According to MS1, monoclinic BiSbSSe2 (space group P2/m, no. 10) (remark: doubtful: it includes the strain energy of another functional's geometry) has an energy of mixing from Bi2SSe2 and Sb2SSe2 in the R-3m structure of 1.360 meV/atom.